With PET-MAD-S 1.6 (machine-learned potential), we obtain for NbTi5C6 (P-3m1) a lowest optical phonon frequency at Γ (imaginary shown as negative) of 107.2 1/cm.

Calculations on YCuSe<sub>2</sub> (yttrium copper selenide) (R-3m) with GGA-PBEsol yield a lowest optical phonon frequency at Γ (imaginary shown as negative) of 53.75 1/cm.

Calculations on Li<sub>2</sub>In<sub>2</sub>STe<sub>3</sub> (C2) with GGA-PBEsol yield a lowest optical phonon frequency at Γ (imaginary shown as negative) of 46.80 1/cm, a relative permittivity ε<sub>r</sub> (electronic contribution, averaged over directions) of 7.116 and a static refractive index n(0) averaged over directions of 2.667.

Calculations on Hg<sub>3</sub>S<sub>2</sub>Se (Immm) (fixed Cd<sub>3</sub>S<sub>2</sub>Se cell) with r²SCAN yield a lowest optical phonon frequency at Γ (imaginary shown as negative) of 15.97 1/cm.

Calculations on L10 CoPt (P4/mmm) (+2.4% uniaxial strain along [110]) with BEEF-vdW yield a lowest optical phonon frequency at Γ (imaginary shown as negative) of 136.9 1/cm.

Calculations on MoPtAl2 (P4/mmm) (-3% biaxial strain in the (001) plane) with r²SCAN yield a lowest optical phonon frequency at Γ (imaginary shown as negative) of 114.7 1/cm.

With r²SCAN, we obtain for Y<sub>2</sub>ScRh<sub>3</sub>Ni<sub>3</sub>In<sub>3</sub> (Imm2) ((010) plane strained biaxially by -0.5%) a lowest optical phonon frequency at Γ (imaginary shown as negative) of 57.59 1/cm.

Calculations on K2Li2SeTe (P4mm) (+2.4% uniaxial strain along [110]) with PET-OMat-S (machine-learned potential) yield a lowest optical phonon frequency at Γ (imaginary shown as negative) of 77.02 1/cm.